DFT results

short-circuited Mo(110)/Hf0.5Zr0.5O2(001)/Mo(110) capacitor with a polar Pca2_1 film, 8 cation monolayers of ordered alloy, misfit taken up by straining the bcc Mo, abrupt interfaces, no domain walls, 1/2 ML of F added at the top interface (ML = one per outermost cation), downward polarization referred to cubic fluorite | TASK on r2SCAN+rVV10 geometries (remark: not checked against measurements) | shift of the top interface's electron barrier from the stoichiometric interface's -0.23 eV